Ba2ZnAlF9 (space group Pnma) was studied in r2SCAN with spin–orbit coupling, where its valence spin splitting equals 0.00 meV, its valence spin splitting coefficient α equals 0.00 eV Å, its conduction spin splitting equals 0.00 meV and its conduction spin splitting coefficient α equals 0.00 eV Å.
Within r2SCAN with spin–orbit coupling, aluminium sulphide (space group Cc) is found to have a valence spin splitting of 0.00 meV and a conduction spin splitting of 0.00 meV.